Simulation summary

crystal, symmetry, theory, result
Mn₄Fe₃Sb₃, No. 160, r2SCAN+rVV10, maximum magnetic moment on an individual atom 4.09 Bohr magnetons; volume magnetization μ0M 1.27 T; magnitude of the spin polarization at the Fermi level 11 %
CoPd3S4, P42/m, DFT-PBEsol, bulk modulus 132 GPa